DFT results

Compound & Case & Functional & Remark & Energy of the lowest-energy bound state located relative to the separated reactants [eV] & ΔE$_{rxn}$ from the most strongly bound state found to the separated products [eV] \\
\hline
fivefold site of ScF$_{3}$(100) & ligand transfer F* + TiCl4 → Cl* + TiFCl3, which hands Cl to a top Sc atom (originally bonded to 5 F), A = 1.62 nm² per surface cell & ωB97M-V//r²SCAN+rVV10 & not checked against measurements & -2.05 & 1.80 \\